DFT results

- Bi2Sb2Te5Se in P1, triclinic, neutral Te vacancy (V_Te) (site 3 of 5), supercell size: 30 atoms, reference: pure elements: SevenNet-0 (machine-learned potential) formation enthalpy 0.8 eV
- GaAs in I-4m2, tetragonal, neutral F interstitial defect (F_i), As-rich chemical potentials, 32 atoms per supercell, biaxial ε_∥ = +1% in (001): PET-MAD-S 1.6 (machine-learned potential) formation enthalpy -1.4 eV
- Sc2InAl2N5 in Cm, monoclinic, neutral In-on-Al antisite defect (In_Al) (6-fold site), supercell size: 30 atoms, reference: pure elements: r2SCAN meta-GGA (remark: doubtful: it includes the strain energy of another functional's geometry) formation enthalpy 3.0 eV
- Mn2IrPd in C2/m, monoclinic, neutral Mn vacancy (V_Mn), supercell size: 32 atoms, reference: pure elements: PET-OMat-S (machine-learned potential) formation enthalpy 1.1 eV
- GeBiSb3Te7 in P3m1, trigonal, neutral Sb vacancy (V_Sb) (site 1 of 3), supercell size: 36 atoms, reference: pure elements: PET-OMAD-S (machine-learned potential) (remark: doubtful: it includes the strain energy of another functional's geometry) formation enthalpy 1.3 eV
- W2MoSi6 in Fmmm, orthorhombic, neutral Si vacancy (V_Si) (next to 3 Mo, 5 Si and 2 W), supercell size: 27 atoms, reference: pure elements: DFT-LDA (remark: doubtful: it includes the strain energy of another functional's geometry) formation enthalpy 3.2 eV
- hcp Re in P63/mmc, neutral H interstitial, 48-atom cell, from the pure elements: r2SCAN meta-GGA (remark: doubtful) formation enthalpy 0.0 eV
- wurtzite HgTe, neutral Hg vacancy (V_Hg), 36-atom cell, Hg-rich growth conditions: PET-OMat-S (machine-learned potential) formation enthalpy 1.2 eV